DFT results

Compound & Case & Method & Remark & Transition level ε(0/+1) measured from the VBM [eV] & Transition level ε(0/+1) measured down from the CBM [eV] \\
\hline
sapphire (aluminium oxide) & Mg-for-Al substitution & HSE06 & a lower state may be missing; the carriers may be the host's own; a charge may not be stable; the host's gap may be too narrow; not checked against measurements & 0.43 & 7.68 \\